Calculated properties

Calculations on CsBiCl$_{6}$ (cesium bismuth chloride) (R$\bar{3}$m, No. 166) with PBEsol yield a formation energy from the elements of -1.0 eV atom⁻¹.

With rev-vdW-DF2, we obtain for C$_{46}$H$_{44}$N$_{6}$O$_{2}$ (P$\bar{1}$, No. 2) (remark: doubtful: it includes the strain energy of another functional's geometry) a formation energy from the elements of 0.0 eV atom⁻¹.

Calculations on HgZn$_{4}$SeTe$_{4}$ (Cm, No. 8) with PBEsol yield a formation energy from the elements of -0.4 eV atom⁻¹.

With MACE-MPA-0 (machine-learned potential), we obtain for BaSbO$_{3}$ (C2/m, No. 12) a formation energy from the elements of -2.2 eV atom⁻¹.

With optB88-vdW, we obtain for Hf$_{2}$ZrTi$_{3}$Sn$_{3}$ intermetallic (Amm2, No. 38) a formation energy from the elements of -0.3 eV atom⁻¹.

Calculations on ZrTaN$_{2}$ (zirconium tantalum nitride) (Pmma, No. 51) with LAK (remark: doubtful: it includes the strain energy of another functional's geometry) yield a formation energy from the elements of -1.4 eV atom⁻¹.

Calculations on Cd$_{2}$PbSiSb$_{4}$ (I$\bar{4}$2m, No. 121) with GAM (remark: doubtful: it includes the strain energy of another functional's geometry) yield a formation energy from the elements of 0.1 eV atom⁻¹.

Calculations on ordered CdSe$_{0.2}$Te$_{0.8}$ (I$\bar{4}$m2, No. 119) with MACE-MPA-0 (machine-learned potential) yield a formation energy from the elements of -0.5 eV atom⁻¹.

Calculations on Sn$_{3}$CdO$_{4}$ (tin cadmium oxide) (Amm2, No. 38) with rVV10 yield a formation energy from the elements of -1.3 eV atom⁻¹.

Calculations on SnSi$_{2}$O$_{6}$ (C222, No. 21) (P2 order with 33% unlike pairs) with PBEsol yield a formation energy from the elements of -2.3 eV atom⁻¹.

Calculations on Al3ScO6 (R-3) with PBEsol yield a formation energy from the elements of -3.1 eV atom⁻¹.

With MACE-MPA-0 (machine-learned potential), we obtain for Cd4SnS4Te (R3m) a formation energy from the elements of -0.4 eV atom⁻¹.

With MS-PBEl, we obtain for Ti3ZrIn2C2 (P-3m1) (remark: doubtful: it includes the strain energy of another functional's geometry) a formation energy from the elements of -0.7 eV atom⁻¹.

Calculations on MgAc2O4 (I4/mmm) with PBEsol yield a formation energy from the elements of -3.2 eV atom⁻¹.

With LDA, we obtain for C$_{5}$H$_{5}$NS$_{3}$ (P$\bar{1}$, No. 2) (remark: doubtful: it includes the strain energy of another functional's geometry) a formation energy from the elements of 0.0 eV atom⁻¹.

With r2SCAN, we obtain for CdHg$_{2}$ZnS$_{4}$ (cadmium mercury zinc sulfide) (Ama2, No. 40) a formation energy from the elements of -0.5 eV atom⁻¹.

Calculations on KZnCl3 (Pm-3m) with r2SCAN yield a formation energy from the elements of -1.7 eV atom⁻¹.

With r2SCAN+SOC, we obtain for ScPt$_{6}$Ag intermetallic (P4/mmm, No. 123) a formation energy from the elements of -0.5 eV atom⁻¹.

Calculations on Ag2VPO6 (C2/m) with HSE06 yield a formation energy from the elements of -1.8 eV atom⁻¹.

Calculations on K$_{2}$Ge$_{2}$H$_{4}$ICl (Pm, No. 6) with PBEsol yield a formation energy from the elements of -0.4 eV atom⁻¹.

With r2SCAN-L, we obtain for AuGaF$_{5}$ (gold gallium fluoride) (P4/n, No. 85) (remark: doubtful: it includes the strain energy of another functional's geometry) a formation energy from the elements of -1.8 eV atom⁻¹.

With r2SCAN, we obtain for MnAlSi (P4/nmm) (remark: doubtful: it includes the strain energy of another functional's geometry) a formation energy from the elements of -0.3 eV atom⁻¹.

Calculations on Pt5SSe8Te (P3m1) with rev-vdW-DF2 yield a formation energy from the elements of -0.4 eV atom⁻¹.

With PET-OMat-S (machine-learned potential), we obtain for Ru2Co2Ag (I4mm) a formation energy from the elements of 0.3 eV atom⁻¹.

With SCAN+rVV10, we obtain for Cd$_{4}$SSe$_{2}$Te (I$\bar{4}$2m, No. 121) a formation energy from the elements of -0.6 eV atom⁻¹.

Calculations on MoAl$_{2}$ intermetallic (P6$_{4}$22, No. 181) with MACE-MPA-0 (machine-learned potential) yield a formation energy from the elements of -0.2 eV atom⁻¹.

With PBEsol, we obtain for Zn$_{4}$SnTe$_{4}$Se (Cm, No. 8) a formation energy from the elements of -0.3 eV atom⁻¹.

Calculations on TaW$_{2}$Se$_{4}$Te$_{2}$ (P3m1, No. 156) with PET-OMat-S (machine-learned potential) (remark: doubtful: it includes the strain energy of another functional's geometry) yield a formation energy from the elements of -0.4 eV atom⁻¹.

With MACE-MPA-0 (machine-learned potential), we obtain for Nb$_{2}$V$_{2}$C$_{3}$ (niobium vanadium carbide) (C2/m, No. 12) a formation energy from the elements of -0.6 eV atom⁻¹.

With PET-OMat-S (machine-learned potential), we obtain for ZrRh8 (I4/mmm) a formation energy from the elements of -0.2 eV atom⁻¹.

With SOGGA, we obtain for ZrCu2Sn (P63/mmc) a formation energy from the elements of -0.4 eV atom⁻¹.

Calculations on FeNi$_{2}$ intermetallic (P$\bar{3}$m1, No. 164) with MACE-MPA-0 (machine-learned potential) yield a formation energy from the elements of 0.0 eV atom⁻¹.